## FePd2Zn (No. 139), up-up-down-down antiferromagnetic order
HSE06 results
mean density of states in a window of roughly ±0.4 eV centred on EF: 0.239 states/eV per atom
largest atomic spin magnetic moment: 3.489 μ_B

## Sr4In2Zn6Sn3Ge5 (Fmm2), +1.5% biaxial strain in the (001) plane, other dimensions held
r2SCAN results
mean density of states in a window of roughly ±0.4 eV centred on EF: 0.196 states/eV per atom
ΔE vs. the undeformed cell: 4.315 meV per atom
average in-plane normal stress (+ tensile, − compressive): 1.881 GPa

## PtCoAl (No. 62)
PBEsol results
mean density of states in a window of roughly ±0.4 eV centred on EF: 0.909 states/eV per atom
DOS spin polarization near EF: -44.24 %
polycrystalline shear modulus in the Voigt-Reuss-Hill approximation: 79.26 GPa
isotropic Young's modulus in the Voigt–Reuss–Hill (VRH) scheme: 209.2 GPa
largest atomic spin magnetic moment: 1.024 μ_B
relative energy vs. the C2/m polymorph: 38.79 meV per atom

## NiTeO (No. 129)
PBEsol results
mean density of states in a window of roughly ±0.4 eV centred on EF: 0.740 states/eV per atom

## Sc5Hf3O8 (No. 166)
r2SCAN+rVV10 results
mean density of states in a window of roughly ±0.4 eV centred on EF: 0.395 states/eV per atom

## PuSi2 (plutonium disilicide) (No. 65)
optB86b-vdW results
remark: doubtful: the average over energy may be far from the value at the Fermi level itself, and can even change the other way
mean density of states in a window of roughly ±0.4 eV centred on EF: 1.665 states/eV per atom

## CoPtNi3Al5 (No. 107), under biaxial strain of +3% in the (001) plane
PBEsol results
mean density of states in a window of roughly ±0.4 eV centred on EF: 0.528 states/eV per atom
ΔE vs. the undeformed cell: 5.627 meV per atom
average in-plane normal stress (+ tensile, − compressive): 2.987 GPa

## Zr3PtPdNiSi3 (No. 189)
TM results
mean density of states in a window of roughly ±0.4 eV centred on EF: 0.556 states/eV per atom

## BaMn2As2O (P4/mmm), spins up-up-down
r2SCAN results
mean density of states in a window of roughly ±0.4 eV centred on EF: 0.389 states/eV per atom
DOS spin polarization near EF: 3.10 %
largest atomic spin magnetic moment: 3.592 μ_B
energy relative to the ferromagnetically initialized state: -5.904 meV per Mn atom

## SnSi7 (R-3m)
GFN1-xTB (tight binding) results
mean density of states in a window of roughly ±0.4 eV centred on EF: 0.286 states/eV per atom

## RuZr5N5 (No. 12), [100] axis strained uniaxially by +3%
rMS-RPBEl results
mean density of states in a window of roughly ±0.4 eV centred on EF: 0.510 states/eV per atom

## HT-TiPtGe (Pnma)
PBEsol results
mean density of states in a window of roughly ±0.4 eV centred on EF: 0.460 states/eV per atom
polycrystalline shear modulus in the Voigt-Reuss-Hill approximation: 82.52 GPa
isotropic Young's modulus in the Voigt–Reuss–Hill (VRH) scheme: 216.2 GPa
Poisson's ratio νH in the Hill approximation: 0.310
polycrystalline longitudinal sound velocity: 5.122 km/s
transverse acoustic velocity vT in polycrystalline form: 2.689 km/s

## Sn3Mo2SSe9 (No. 156)
TM results
mean density of states in a window of roughly ±0.4 eV centred on EF: 0.357 states/eV per atom

## NbWSe5 (No. 11), under biaxial strain of +2.4% in the (100) plane
TM results
mean density of states in a window of roughly ±0.4 eV centred on EF: 0.207 states/eV per atom

## LiMnIrO6 (No. 163)
PBEsol results
remark: doubtful: the average over energy may be far from the value at the Fermi level itself, and can even change the other way
mean density of states in a window of roughly ±0.4 eV centred on EF: 0.522 states/eV per atom

## VW3S4Te4 (No. 156)
rMS-RPBEl results
mean density of states in a window of roughly ±0.4 eV centred on EF: 0.402 states/eV per atom
DOS spin polarization near EF: 2.48 %